Q: What does r²SCAN give for a neutral Pt-on-Ru antisite (next to 5 Pt and 7 Ru) in Ru5Pt3 in Cmm2 (32-atom cell)?
A: The average displacement of first-nearest-neighbor atoms away from the defect site is 0.031 Å and the largest displacement magnitude among host-lattice atoms is 0.041 Å.

Task: estimate the HSE12 result for AgSbS2 (100) in P2/c, No. 13 (thickness t = 9.8 Å).
Answer: ionisation energy 5.9 eV

Q: What does PBEsol+DMFT give for MnAl (110) in Pm-3m, No. 221 (thickness t = 6.2 Å)?
A: The largest long-lived d-shell local moment in the paramagnetic state is 3.387 μ_B and the largest instantaneous d-shell moment m_inst is 3.548 μ_B.

Q: What does GGA-PBEsol give for VSn2 (11-20) in P6422, No. 181 (thickness t = 11.3 Å) (remark: doubtful)?
A: The surface energy σ is 1.0 J m-2.

Task: estimate the HSE06+D3(BJ) result for TaNb2WS8 in Pmm2, No. 25.
Answer: average DOS within approximately ±0.4 eV of the Fermi level 0.386 states/eV per atom

Q: What does HSE03 give for LaHfNbN3 (100) in P21/m, No. 11 (thickness t = 16.7 Å) (remark: doubtful: it includes the strain energy of another functional's geometry)?
A: The surface energy σ is 2.2 J m-2.

Task: estimate the MACE-MPA-0+D3(BJ) (machine-learned potential) result for Sr3Ca3Ga4P8 in C2, No. 5.
Answer: G_VRH 30.44 GPa, Young's modulus (Voigt–Reuss–Hill average) 77.79 GPa, highest phonon frequency at q = 0 for the cell used in the calculation 356.4 cm⁻¹, energy relative to the composition-weighted average of Sr3Ga2P4 and Ca3Ga2P4 in their C2/c forms 9.112 meV/atom, ν_H 0.278 and polycrystalline longitudinal sound velocity 5.203 km/s

Q: What does HSE06 give for a neutral Sn monovacancy in YRh3Sn2 in P6mm, No. 183 (supercell of 36 atoms)?
A: The average DOS within approximately ±0.4 eV of the Fermi level is 0.324 states/eV per atom.

Q: What does HSE06 give for Mo replacing Ta in Mg2TaN3 in C2/m, No. 12 (1 out of 6)?
A: The computed occupied-unoccupied gap is 0.873 eV and the total magnetization of the cell is 1 μ_B.

Task: estimate the GGA-PBEsol result for a (110) film of MnPtCuAl (about 11 Å thick, with Ga for the outermost Al).
Answer: total magnetic moment per atom 1.0 Bohr magnetons per atom

Q: What does GGA-PBEsol give for Y2PtSi in P21/m?
A: The formation energy is -1.1 eV per atom.

Task: estimate the HSE06 result for Ta4AuC2As (11-20) in P-6m2, No. 187 (thickness t = 6.5 Å).
Answer: computed energy band gap 0.0 eV